formula	symmetry	case	method	remark	quadrupole coupling eQVzz/h of ¹⁴N [MHz]	net spin on the atom (in its Voronoi cell) [electrons]
h-BN	P63/mmc	Mg on B's site next to Mg on B's site, at the measured lattice, charge -1, spin 1/2, about C1 symmetry, nucleus: N with 2 B at 1.40 to 1.41 Å and 1 Mg at 1.97 Å, 2.66 Å from the atom with the most spin	r2SCAN on HSE06 geometries	this charge is never the stable one	-2.33	0.084
2H-aluminum nitride	-	$\mathrm{Zn_{Al}}$–$\mathrm{H_{i}}$, charge -1, spin 1/2, about Cs symmetry, nucleus: N with 4 Al at 1.88 to 1.91 Å, 2.33 Å from the atom with the most spin	r2SCAN on HSE06 geometries	this charge is never the stable one	-0.09	0.054
wurtzite gallium nitride	-	$\mathrm{Li_{Ga}}$–$\mathrm{Si_{Ga}}$, charge +1, spin 1, about C1 symmetry, nucleus: N with 3 Ga at 1.90 to 1.92 Å and 1 Li at 1.93 Å, 3.37 Å from the atom with the most spin	r2SCAN on HSE06 geometries	-	-1.27	0.121
monoclinic hafnium oxide	-	$\mathrm{Zr_{Hf}}$–$\mathrm{N_{i}}$, charge +2, spin 1/2, about C1 symmetry, nucleus: N with 2 O at 1.35 to 1.36 Å, 1 Zr at 2.40 Å and 3 Hf at 2.59 to 2.93 Å, part of the defect and with the most spin	r2SCAN on HSE06 geometries	-	5.17	0.660
cubic yttrium oxide	-	$\mathrm{Ge_{Y}}$–$\mathrm{N_{O}}$, charge -1, spin 1/2, on the Y site with 6 O at a mean 2.28 Å, about C1 symmetry, nucleus: N with 1 Ge at 1.82 Å and 3 Y at 2.30 to 2.41 Å, part of the defect, 1.82 Å from the atom with the most spin	r2SCAN on HSE06 geometries	this charge is never the stable one	2.17	0.161
hexagonal lanthanum oxide	-	$\mathrm{N_{O}}$–$\mathrm{N_{O}}$, charge -1, spin 1/2, on the O site with 6 La at a mean 2.73 Å and the O site with 4 La at a mean 2.39 Å, about Cs symmetry, nucleus: N with 6 La at 2.73 to 2.79 Å, 1 O at 3.07 Å and 1 N at 3.12 Å, part of the defect and with the most spin	r2SCAN on HSE06 geometries	this charge is never the stable one	5.85	0.836